Computed values

crystal & symmetry & system & theory & result \\
\hline
GeBi2Sb2Te7 & P3m1 & (0001) plane strained biaxially by -0.8% & rev-vdW-DF2 & theoretical band gap 0.3 eV \\
Sn2Zn3Ni3 & Pmm2 & +2% uniaxial strain parallel to [001] & MACE-MPA-0 (machine-learned potential) & strain energy Es 0.794 meV per atom; longitudinal stress in uniaxial tension (+) or compression (−) 0.768 GPa \\
CoCs2AsI & Ima2 & - & DFT (LDA) & V/N 34 Å3/atom \\
GeSiN2O & P2_1 & -2% uniaxial strain parallel to [010] & PET-OMAD-S (machine-learned potential) & strain energy Es 3.939 meV per atom; longitudinal stress in uniaxial tension (+) or compression (−) -4.948 GPa \\